Computed values

Within r²SCAN, GeBi2Se4 (R-3m, #166) (remark: doubtful: it includes the strain energy of another functional's geometry) is found to have an energy of formation of -0.34 eV/atom.
Al2Na2S3Se (C2, #5) was studied in r²SCAN, where its energy of formation equals -1.39 eV/atom.
intermetallic HfPd2Mg (P6_3/mmc, #194) was studied in r²SCAN, where its energy of formation equals -0.65 eV/atom.
the strontium nickel copper antimonide Sr2NiCuSb2 (P-6m2, #187) was studied in r²SCAN, where its energy of formation equals -0.78 eV/atom.
Within r²SCAN, intermetallic Ir2CuAl (P4mm, #99) is found to have an energy of formation of -0.23 eV/atom.
Ti5CrSe6 (P-31m) was studied in r²SCAN (remark: doubtful: it relaxed to a cell whose proportions differ from the given one's by over 8%), where its energy of formation equals -1.14 eV/atom.
ordered RhSn1.5Si0.5 (Fmm2, #42) was studied in BEEF-vdW, where its energy of formation equals -0.27 eV/atom.
NbCoIrSi2 (I-4m2) was studied in r²SCAN+rVV10 (remark: doubtful: it includes the strain energy of another functional's geometry), where its energy of formation equals -0.55 eV/atom.